Simulation summary

DFT-r2SCAN predicts that Ag3SnP7 (space group P2_1/m) has a net magnetic moment μ of 0.00 Bohr magnetons per atom.
DFT-PBEsol gives LiNbO3-type ZnSnO3 (space group R3c) a net magnetic moment μ of 0.00 Bohr magnetons per atom.